Simulation summary

compound  space group  system  method  result
orthorhombic CsInAs  Immm, #71  -  r²SCAN+rVV10  shear modulus 11 GPa; Young's modulus E 27 GPa
tetragonal NbSiSb  P4/nmm, #129  -  DFT-r2SCAN  volume 18.3 A^3/atom
monoclinic Cu₁₅O₁₆  C2/m, #12  -  DFT-r2SCAN  shear modulus 29 GPa; Young's modulus E 82 GPa
monoclinic LiGeO₂F  Pm, #6  -  DFT-r2SCAN  volume 8.8 A^3/atom
cubic In₂Ti₂O₇  Fd3̄m, #227  -  DFT-r2SCAN  density ρ 5.91 g/cm^3; E_hull (compound itself excluded from the hull) 111 meV/atom; E_coh per atom 5.64 eV atom⁻¹
monoclinic KC₃ON₄H  C2/c, #15  no spin  DFT-r2SCAN  volume 11.7 A^3/atom
Sm2MgHfO6  P21/c  -  DFT-r2SCAN  volume 12.5 A^3/atom
CoPd2Pt2  P2/m  -  DFT-r2SCAN  volume 14.5 A^3/atom